According to r2SCAN+rVV10, (001)-oriented polar orthorhombic Hf0.5Zr0.5O2 (space group Pca2_1) between short-circuited (110)-oriented molybdenum electrodes (8 cation planes thick, ordered alloy, bcc Mo strained to fit the film, abrupt single-domain model, polarization counted from cubic fluorite, with W in place of all the outermost cations and 1 O added for each outermost cation at its top interface, polarized away from the top interface, at the interface that the polarization points toward) (remark: not checked against measurements; the film became distorted at an interface; the film reconstructed here) has a number of contacts from film O to electrode Mo, normalized by interface area of 11.4 per nm², a minimum distance between O in the film and Mo in the electrode of 2.11 angstrom, an average O(film)–Mo(electrode) contact distance of 2.17 angstrom, a number of contacts from film Hf to electrode Mo, normalized by interface area of 13.9 per nm², a minimum distance between Hf in the film and Mo in the electrode of 2.79 angstrom and an average Hf(film)–Mo(electrode) contact distance of 3.30 angstrom.

According to r2SCAN+rVV10, the MoN/o-HfO2/MoN stack in short circuit ((001)-oriented Pca2_1 film, Mo-terminated (0001) electrodes) (8 cation planes thick, NiAs-type MoN strained to fit the film, abrupt single-domain model, polarization counted from cubic fluorite, at the interface that the polarization points toward) (remark: not checked against measurements; the electrode is strained by up to 5.7%) has a number of contacts from film O to electrode Mo, normalized by interface area of 10.2 per nm², a minimum distance between O in the film and Mo in the electrode of 2.08 angstrom, an average O(film)–Mo(electrode) contact distance of 2.17 angstrom, a number of contacts from film Hf to electrode Mo, normalized by interface area of 26.7 per nm², a minimum distance between Hf in the film and Mo in the electrode of 2.77 angstrom and an average Hf(film)–Mo(electrode) contact distance of 3.21 angstrom.